crystal  symmetry  system  functional  remark  average bond length change upon relaxation from the ideal cut [%]  maximum transverse internuclear separation d_max in the wire [Å]
Ta  Im3̄m, #229  unsupported nanowire of diameter 1.54 nm with its axis along [110], made, 48 atoms per period  DFT-r2SCAN  magnetic here, unlike the bulk, perhaps spuriously  -1.8  14.6
OsAl  Pm3̄m, #221  unsupported nanowire of diameter 1.17 nm with its axis along [100], made, modeled as a periodic Al₁₂Os₁₂ cell of 24 atoms  DFT-r2SCAN  magnetic here, unlike the bulk, perhaps spuriously  -1.1  11.4